crystal; symmetry; system; functional; remark; electron effective mass [m_e]
monoclinic Cd2HgSe2Te; Cm, no. 8; -; r2SCAN; -; 0.04
monoclinic InGa3Te2Se2; Cm, no. 8; 2D sheet, 2 monolayers; r2SCAN+D3(BJ); -; 0.16
monoclinic La2Ga2Te2SeS; Pm, no. 6; -; EV93; doubtful; 0.78
orthorhombic Cs2Se3; Cmc2_1, no. 36; -; r2SCAN; -; 0.53
tetragonal K2MgSnTe4; I-42m, no. 121; -; SCAN; -; 0.40
monoclinic YWN3; C2/m, no. 12; -; r2SCAN; -; 0.47
Mg2CdHgSe4; Cm; -; r2SCAN; -; 0.15
hexagonal FrSnAs; P6_3mc, no. 186; -; BEEF-vdW; -; 0.87
triclinic BaCa3W2O6F8; P1, no. 1; -; LDA; doubtful; 2.92
tetragonal RbClF; I4/mmm, no. 139; -; vdW-DF-cx; -; 1.78
monoclinic Cd4TeS2Se; Cm, no. 8; -; PBEsol+D3(BJ); -; 0.09
monoclinic GaAlIn3BP6; Cm, no. 8; -; PBEsol; -; 0.45
monoclinic HfZr3S8; P2/m, no. 10; 2D sheet, 2 monolayers; HSE03; doubtful: the result may have an error that comes from the set-up or the analysis; 0.49
In3Al2P4Sb; R3m; -; mBEEF; -; 0.12
rhombohedral ScAsO3; R3m, no. 160; -; WC; -; 1.07
Na2CdSiS4; I-42m; -; TASK; -; 0.88
monoclinic Al3GaTeSeS2; Cm, no. 8; -; rev-vdW-DF2; doubtful; 0.46
trigonal InGeTe3; P-31m, no. 162; -; SG4; -; 0.08
Sb2S2Te; R3m; sheet, 2 layers; rVV10; doubtful: the gap is so narrow that the bands may be inverted; 0.12
monoclinic Cd5HgS3Te2Se; Cm, no. 8; -; LDA; doubtful: the gap is so narrow that the bands may be inverted; 0.04
triclinic ZnCd3Ge4N8; P1, no. 1; -; PBEsol; -; 0.14
tetragonal SiSe2; P-4m2, no. 115; 2D sheet, 1L; LDA; -; 0.23
monoclinic Ba2MgAl2As4; C2/m, no. 12; -; r2SCAN; -; 0.33
Zr3Pd4SbPAs2; Fmm2; -; PBEsol; -; 0.33